DFT results

Formula, System, Theory, Remark, Result
pristine Ta(110), "surface Ta atom (bonded to 10 Ta, and to C of the adsorbate; level with the adsorbate-free surface's top heavy atom) beside the adsorbed product of the step AlMe2* → AlMe* + Me* (earlier: AlMe3 monomer dissociates at its bond to Me), at a coverage of 0.81/nm²", RPBE ΔSCF on r²SCAN+rVV10 geometries, "its lab check passed, but had no case like this; the product may have lower forms", "Ta 4f7/2 binding energy (referenced to the Fermi level, calibrated to one measured line) 21.91 eV; Ta 4f7/2 BE shift from the substrate signal 0.34 eV"
a (110) superlattice of perovskite BaTiO3 and CaTiO3, "1 and 1 cation planes in turn, stress-free, space group Amm2, pseudocubic axes a ≤ b", DFT-LDA, not checked against measurements; functionals give different forms of the perovskite cell, cell length a 3.811 angstrom; lattice parameter b 4.085 angstrom; cell parameter along the c axis 3.822 angstrom; formula unit volume V_fu 59.50 Å^3; average cation–anion–cation bond angle between linked octahedra 164.8 deg